DFT results

[r²SCAN] baddeleyite-type HfO2, defect pair of Hf-site Sn and Hf-site W, in the q = +2 charge state: Bader effective charge of an individual Hf atom at a distance of 4.4 Å from the defect center = 2.65 e